DFT results

Mg2SO (P4/mmm, tetragonal), -1% biaxial strain in the (001) plane by GGA-PBEsol -> strain normal to the (001) plane 0.526 %
rutile (TiO2), +1.5% biaxial strain in the (001) plane by GGA-PBE -> strain normal to the (001) plane -0.866 %